{"formula": "YAuGe", "sg": "P6₃mc", "case": "r2SCAN structure", "xc": "HSE06 + Boltzmann transport with a constant mean free path", "remark": "not checked against measurements; its Fermi surface is small, so slight doping could change this greatly", "transverse orbital magnetoresistance ratio averaged over three axes for field times mean free path of 100 T nm [%]": 3.0, "transverse orbital magnetoresistance ratio averaged over three axes for field times mean free path of 1000 T nm [%]": 130, "longitudinal orbital magnetoresistance Δρ/ρ at Bℓ = 100 T nm, averaged over three axes [%]": 0.63, "longitudinal orbital magnetoresistance Δρ/ρ at Bℓ = 1000 T nm, averaged over three axes [%]": 12}
{"formula": "non-crystalline In–Ga–Zn oxide with [In]:[Ga]:[Zn] = 1:4:1", "case": "Zn atom (bonded to 5 O at 1.92 to 2.25 Å), defect-free, quenched sample 2", "xc": "r2SCAN meta-GGA", "remark": "such values missed their lab check; a learned potential made the glass; the sign means little, as η is near 1", "C_Q(⁶⁷Zn) [MHz]": 11.8, "EFG tensor asymmetry": 0.90}
{"formula": "the reaction Al(iPr-amd)(C2H5)* → Al(C2H5)* + iPr-amd* on Al-terminated θ-CuAl2(001)", "case": "iPr-amd: N,N'-diisopropylacetamidinate", "xc": "harmonic transition-state theory on rev-vdW-DF2", "remark": "this method missed its lab check on barriers; DFT didn't follow the whole path", "log10(kf/s⁻¹) at 200 °C": 2.3, "log10(kf/s⁻¹) at 300 °C": 4.4, "log10(kf/s⁻¹) at 400 °C": 5.8, "log10 kb (s⁻¹ per site, unit coverages) at 300 °C": 3.8}
{"formula": "isolated slab with 6 metal-atom layers built from bulk ferroelectric Pca21 HfO₂ in the (001) orientation", "case": "polar axis c, 1×2 cell, with 1 × (OH⁻ added on the positive face and H⁺ added on the negative face) per 52 Å² cell", "xc": "HSE06 on r2SCAN+rVV10 geometries", "remark": "not checked against measurements", "relative energy of the parent bulk polymorph, referenced to bulk monoclinic P21/c [meV per cation]": 72.4}